Simulation summary

Within r2SCAN+rVV10, InGe$_{2}$SbTe$_{5}$ (P3m1) is found to have a 450 nm reflectance of 64 %, a 550 nm reflectance of 58 %, a 633 nm reflectance of 57 % and a 650 nm reflectance of 57 %.